Computed values

Formula	Case	Functional	Remark	Initial-state Ga 1s binding-energy shift (relative to its element's mean in the defect-free film) [eV]	Initial-state Ga 1s binding-energy shift (relative to the same atom without the defect) [eV]
reduced-density amorphous InGaZnO4 (ρ = 5.24 g cm⁻³)	Ga atom (bonded to 4 O; 3.59 Å from the defect) at interstitial H (charge -1; as a hydroxyl; nearest metals Zn at 2.4 Å, In at 2.6 Å, In at 3.0 Å, Ga at 3.2 Å and Ga at 3.2 Å)	DFT-r2SCAN	not checked against measurements; a learned potential made the glass; metals trap two of the electrons, and in HSE06 such forms are almost never as stable as charge +1; includes a lasting rearrangement of the glass; without the cell's charged background, about 0.2 eV higher per unit of positive charge; with the core hole its sign may differ	0.17	0.09